* hydroxylated monoclinic HfO2 (-111) facet with 2.3 terminal OH and 2.3 μ-OH groups per nm², Sn atom (bonded to 4 N, and to O of the surface) of intact adsorbed Sn(NMe2)4, surface coverage 0.76 nm⁻²: r²SCAN+rVV10 (remark: at best metastable, as a reacted form is lower) shortest bond length Sn-N 2.07 Å, longest bond length Sn-N 2.16 Å, bond length Sn-O (to the surface) 2.36 Å, height above the adsorbate-free surface's top heavy atom 1.4 Å